Simulation summary

PET-OMat-S (machine-learned potential) predicts that Pb5SiSn2 in #156 has an elastic modulus C44 of 9.61 GPa, a ν (Hill average) of 0.377, a longitudinal sound velocity vl (polycrystalline) of 2.428 km s⁻¹, an aggregate shear-wave velocity VS of 1.078 km s⁻¹ and a Debye temperature ΘD from the average sound velocity of 107.3 K.
optB88-vdW gives AgZn2Zr in #225 an elastic modulus C44 of 63.86 GPa, a ν (Hill average) of 0.333, a longitudinal sound velocity vl (polycrystalline) of 4.477 km s⁻¹, an aggregate shear-wave velocity VS of 2.241 km s⁻¹ and a Debye temperature ΘD from the average sound velocity of 293.1 K.
hybrid DFT (HSE06) gives Zr2RhHg in P4/mmm (remark: doubtful: it relaxed to a cell whose proportions differ from the given one's by over 8%) an elastic modulus C44 of -63.19 GPa.
PET-OMat-S (machine-learned potential) predicts that In4Al2AsSb5 in P3m1 has an elastic modulus C44 of 18.86 GPa, a ν (Hill average) of 0.289, a calculated Vickers hardness (empirical relation) of 3.200 GPa, a longitudinal sound velocity vl (polycrystalline) of 3.780 km s⁻¹, an aggregate shear-wave velocity VS of 2.061 km s⁻¹ and a Debye temperature ΘD from the average sound velocity of 212.9 K.
PET-OMat-S (machine-learned potential) gives In3Mg2 in #166 an elastic modulus C44 of 12.44 GPa, a ν (Hill average) of 0.310, a longitudinal sound velocity vl (polycrystalline) of 3.325 km s⁻¹, an aggregate shear-wave velocity VS of 1.745 km s⁻¹ and a Debye temperature ΘD from the average sound velocity of 199.9 K.
MACE-MPA-0 (machine-learned potential) gives GaPd2Sc in #194 an elastic modulus C44 of 28.59 GPa, a ν (Hill average) of 0.354, a longitudinal sound velocity vl (polycrystalline) of 4.538 km s⁻¹, an aggregate shear-wave velocity VS of 2.157 km s⁻¹ and a Debye temperature ΘD from the average sound velocity of 277.8 K.
PET-OMat-S (machine-learned potential) gives NSSc2 in #194 an elastic modulus C44 of 101.6 GPa, a ν (Hill average) of 0.219, a longitudinal sound velocity vl (polycrystalline) of 8.151 km s⁻¹, an aggregate shear-wave velocity VS of 4.891 km s⁻¹ and a Debye temperature ΘD from the average sound velocity of 660.5 K.
SevenNet-0 (machine-learned potential) gives O5SbTa in #85 an elastic modulus C44 of 41.83 GPa, a highest phonon frequency at q = 0 for the cell used in the calculation of 893.3 cm⁻¹, a ν (Hill average) of 0.199, a longitudinal sound velocity vl (polycrystalline) of 4.214 km s⁻¹, an aggregate shear-wave velocity VS of 2.582 km s⁻¹ and a Debye temperature ΘD from the average sound velocity of 352.3 K.